Computed values

1. rhombohedral CsAgBr2 (cesium silver bromide) in No. 166: LDA elastic stiffness constant C33 52.15 GPa, elastic stiffness constant C44 20.89 GPa, Poisson's ratio from the Hill-averaged bulk and shear moduli 0.391, polycrystalline longitudinal sound velocity 3.022 km s⁻¹, aggregate shear-wave velocity VS 1.280 km s⁻¹, Debye temperature derived from elastic moduli 139.2 K